First-principles data

Within rVV10, lead mercury selenide (PbHgSe2) (R3m) is found to have a hole mass (harmonic mean over directions) of 0.807 m_e.